First-principles data

According to r2SCAN meta-GGA, the (010) surface plane of CrMoAs2 (Pmc21) (film thickness 12.5 Å) has a surface energy γ of 2.30 J m-2.

According to HSE06 hybrid DFT, the (100) surface plane of ordered Mg0.2Zn0.8Se (I-4) (film thickness 13.5 Å) has a surface energy γ of 0.74 J m-2.

At the GAM level, the (001) surface plane of Sr3AgIn (Cmcm) (film thickness 8.5 Å) (remark: doubtful: it includes the strain energy of another functional's geometry) shows a surface energy γ of 0.46 J m-2.

At the r2SCAN meta-GGA level, the (101) surface plane of Ti3GaN (P4/mbm) (film thickness 13.5 Å) shows a surface energy γ of 2.36 J m-2.

According to OFR2, the (11-20) surface plane of SrZn3 (R-3m) (film thickness 6.5 Å) (remark: doubtful: it includes the strain energy of another functional's geometry) has a surface energy γ of 0.86 J m-2.

At the PET-OMat-S (machine-learned potential) level, the (010) surface plane of CrPdAs (Pnma) (film thickness 5.7 Å) shows a surface energy γ of 1.06 J m-2.

According to DFT-LDA, the (100) surface of TiAu4 (I4/m) (6.5 Å film) (remark: doubtful: it includes the strain energy of another functional's geometry) has a surface energy γ of 2.07 J m-2.

At the PET-MAD-S 1.6 (machine-learned potential) level, the (001) surface plane of Nb6Mo5Al (Immm) (film thickness 13.6 Å) shows a surface energy γ of 2.84 J m-2.

At the DFT (PBEsol) level, the (110) surface plane of Y4RhNi (C2/c) (film thickness 12.4 Å) shows a surface energy γ of 1.09 J m-2.

At the PET-OMat-S+D3(BJ) (machine-learned potential) level, the (001) surface plane of ScCuSSe (C2/m) (film thickness 11.7 Å) shows a surface energy γ of 0.52 J m-2.

According to PET-OMat-S (machine-learned potential), the (100) surface plane of HfMoO4 (Cmmm) (film thickness 13.4 Å) has a surface energy γ of 1.12 J m-2.

According to DFT (PBEsol), the (11-20) surface plane of Co3NiCu2 (P-6m2) (film thickness 6.2 Å) has a surface energy γ of 2.56 J m-2.

According to r2SCAN meta-GGA, the (100) surface plane of LaTeSe2O (P4/nmm) (film thickness 4.1 Å) has a surface energy γ of 0.48 J m-2.

According to DFT (PBEsol), the (0001) surface of CoNi3Cu2 (P-3m1) (12.2 Å film) has a surface energy γ of 2.43 J m-2.

At the DFT (PBEsol) level, the (001) surface plane of Sc3BiTe2 (I4/mmm) (film thickness 8.8 Å) shows a surface energy γ of 0.46 J m-2.

According to HSE06 hybrid DFT, the (010) surface plane of CuZnGaSe3 (Cm) (film thickness 4.0 Å) has a surface energy γ of 0.26 J m-2.